{"compound": "Ir2PtNi", "space_group": "P4/mmm", "method": "mBEEF", "formation energy [eV/atom]": 0.08}
{"compound": "Yb3PbC", "space_group": "Pm-3m", "method": "r²SCAN", "formation energy [eV/atom]": -0.35}
{"compound": "NbRu4Al3", "space_group": "P4/mmm", "method": "GGA-PBEsol", "formation energy [eV/atom]": -0.65}
{"compound": "Cu2MoCl6", "space_group": "R-3", "system": "+1.5% biaxial strain in the (0001) plane", "method": "rev-vdW-DF2", "magnetic moment [μB/atom]": 0.22}
{"compound": "α′-Ag3In", "space_group": "Pm-3m", "system": "+2.4% uniaxial strain along [110], other dimensions held", "method": "vdW-DF2", "density of states within about 0.2 eV of the Fermi level [states/eV per atom]": 0.358, "mean Fermi velocity [10⁵ m/s]": 10.72, "energy relative to the unstrained cell [meV/atom]": 1.706, "uniaxial stress, positive in tension [GPa]": 1.129}
{"compound": "Na2ZnSiSe4", "space_group": "I-4", "system": "at a pressure of 6 GPa", "method": "HSE", "electron effective mass [m_e]": 0.22}
{"compound": "NiSi2P3", "space_group": "Cm", "system": "Cm ordering", "method": "GGA-PBEsol", "formation energy [eV/atom]": -0.26}
{"compound": "MgLa4Ag2Zn", "space_group": "R-3m", "system": "-0.5% uniaxial strain along [0001]", "method": "GGA-PBEsol", "density of states within about 0.2 eV of the Fermi level [states/eV per atom]": 1.113, "energy relative to the unstrained cell [meV/atom]": 0.154, "uniaxial stress, positive in tension [GPa]": -0.365}